LAK on r2SCAN geometries run on reduced-density amorphous InGaZnO4 (ρ = 4.75 g cm⁻³), O atom (bonded to 2 In and 1 Ga; 3.67 Å from the defect) at an O vacancy (charge 0; the missing O was bonded to 2 In and 1 Zn; nearest metals In at 1.8 Å, Zn at 2.2 Å, In at 2.5 Å, Ga at 3.3 Å and In at 3.6 Å) (remark: such values missed their lab check; a learned potential made the glass; includes a lasting rearrangement of the glass) finished: quadrupole coupling C_Q of ¹⁷O = 4.58 MHz